Compound & Symmetry & Case & Method & Remark & Result & measured \\
\hline
substitutional Cl on Sc sites at the Σ5 (310)[001] STGB in L1₂ Al$_{3}$Sc & - & solute coverage 1.89 atoms/nm² & DFT-r2SCAN & - & shortest Cl-Al distance 2.48 Å; shortest Cl-Sc distance 2.63 Å; expansion normal to the boundary, relative to the clean one 0.09 Å & - \\
AlH$_{2}$Cl adsorbed on θ-CuAl$_{2}$(001) with Al termination & - & - & r2SCAN+rVV10//rev-vdW-DF2 & the same calculation in rev-vdW-DF2 missed its lab check & adsorption energy (negative if bound) -2.08 eV; formation energy (against Al(s), HCl(g) and H2(g)) -2.18 eV & - \\
amorphous InGaZnO4 (cooled at 270 K/ps) & - & Zn atom (bonded to 4 O; 3.05 Å from the defect) at an O vacancy (charge +2; the missing O was bonded to 2 In and 1 Zn; nearest metals Zn at 2.0 Å, In at 2.5 Å, In at 2.6 Å, Zn at 2.8 Å and Zn at 3.0 Å) & LAK on r2SCAN geometries & such values missed their lab check; a learned potential made the glass; includes a lasting rearrangement of the glass; the sign means little, as η is near 1 & quadrupole coupling C_Q of ⁶⁷Zn 22.7 MHz & - \\
a free-standing (001) film of 10 cation layers cut from rutile (P42/mnm) TiO2 & - & 2×2 cell, with 4 NH3 taken up on each face per 84 Å² cell & r2SCAN+rVV10 & not checked against measurements & mean bond length in cation layer 1 (counted from the surface, mean of both faces) 1.869 Å; mean bond length in cation layer 2 (counted from the surface, mean of both faces) 1.927 Å; mean bond length in cation layer 3 (counted from the surface, mean of both faces) 1.932 Å; mean bond length in cation layer 4 (counted from the surface, mean of both faces) 1.941 Å; mean bond length in cation layer 5 (counted from the surface, mean of both faces) 1.941 Å & - \\
Si(100)-(2×1) with two H atoms per dimer, one at each end & - & O atom (in ClOS; bonded to S, and to Si of the surface) of reacted SOCl2 (split into ClOS (on Si) and Cl (on Si)), coverage = 0.85/nm2 & r2SCAN ΔSCF on r2SCAN+rVV10 geometries & not checked against measurements; other products may be lower & core-level O 1s binding-energy shift (relative to O bonded to S in gaseous SOCl2) -2.14 eV; initial-state part of the O 1s shift (relative to O bonded to S in gaseous SOCl2) -0.33 eV; final-state (screening) part of the O 1s shift (relative to O bonded to S in gaseous SOCl2) -1.81 eV & - \\
aqueous conversion of [Ni(C7H5N2)(H2O)5]⁺ (octahedral, triplet, ligand bound by 1 ring N) to [Ni(C7H6N2)(OH)(H2O)3]⁺ (square pyramidal, triplet, ligand bound by 1 ring N, protonated at ring N) & - & balanced by liquid water; ligand, in any protonation state: benzimidazole & r2SCAN-D4/SMD//B3LYP-D4 with no outer waters & not checked against measurements & standard Gibbs energy change at 25 °C 15.6 kJ/mol & - \\
reaction Ta(N(CH3)2)2* → Ta(N(CH3)2)* + N(CH3)2* on Si-terminated TaSi2(10-12) & - & - & r2SCAN+rVV10//rev-vdW-DF2 & the same calculation in rev-vdW-DF2 missed its lab check & activation barrier from the adsorbed reactant 0.66 eV & - \\
rutile MgF$_{2}$ & P4$_{2}$/mnm, No. 136 & tungsten substitutional on magnesium & DD-RSH-CAM & spin-orbit coupling matters here, and is left out; less sure for a partly filled d or f shell; the carriers may be the host's own; a charge may not be stable; the host's gap may be too wide & transition level above valence band (+4/+3) 3.36 eV; transition level below conduction band (+4/+3) 10.85 eV; transition level above valence band (+3/+2) 4.45 eV; transition level below conduction band (+3/+2) 9.76 eV & - \\
amorphous fluorinated silicon oxide (SiOF) with 7 at.% fluorine (simulation cell Si$_{36}$F$_{8}$O$_{68}$) & - & reaction Si-O + HCl → Si-Cl + H-O of one molecule with one Si-O bond, at one 1.62 Å bond picked for a low product, with the attacked Si bonded to 1 F and 3 O, and the leaving O to 2 Si at an angle of 135° to the bond & r2SCAN+rVV10 & the glass is a bond-switching model & calculated gap of the cell at Γ (before the molecule comes) 6.39 eV; calculated gap of the cell at Γ (with the molecule beside it, before it reacts) 6.08 eV; calculated gap of the cell at Γ (at the transition state) 5.43 eV; calculated gap of the cell at Γ (in the product) 6.35 eV & - \\
dissociative electron ionisation of isolated As(NH$_{2}$)$_{2}$ (products: As(NH$_{2}$), NH$_{2}$⁺, 2 e⁻) & - & - & ωB97M-V//ωB97X-D3(BJ) & not checked against measurements; a ground state's spin is unsure & thermochemical threshold energy at 0 K 13.95 eV & - \\
C1 Mo1 & P$\bar{6}$m2, No. 187 & - & DFT-r2SCAN & - & lattice constant a 2.912 Å; lattice constant c 2.817 Å; formation energy (against diamond) -0.21 eV/atom & a = 2.9 Å (γ, hexagonal) \\
alpha-quartz SiO2 & P3221 & B on O's site & DFT-r2SCAN & the spin is unsure; this charge state isn't settled & local moment on the B atom (charge 0, in its PAW sphere) 0.40 μB; local moment on the B atom (charge -1, in its PAW sphere) 0.67 μB; local moment on the B atom (charge -2, in its PAW sphere) 0.31 μB & - \\